When OOH(ads) on CH3-precovered Ru(0001) with a CH3 areal density of 5.9 × 10^14 cm⁻² (surface cell area 1.02 nm²) is calculated with rev-vdW-DF2 (remark: an adsorbed state may be short-lived), the shortest bond from adsorbate O to surface Ru is 1.97 Å, the O-O bond length within the adsorbate is 1.52 Å and the O-H bond length within the adsorbate is 0.98 Å.